DFT results

| crystal | system | functional | remark | shortest bond length Ga-O [Å] | longest bond length Ga-O [Å] | bond length Ga-N (to the adsorbate) [Å] |
|---|---|---|---|---|---|---|
| pristine surface of amorphous InGaZnO₄ | surface Ga atom (bonded to 3 O, and to N of the adsorbate; 1.9 Å below the adsorbate-free surface's top heavy atom) beside intact adsorbed Ta(NMe2)5, adsorbate coverage of 0.86 per nm² | r2SCAN+rVV10 | one small patch, and a learned potential made the glass; partly dissociated, with a bond stretched by over 18%; at best metastable, as a reacted form is lower; a bond of the surface opens | 1.81 | 1.87 | 1.91 |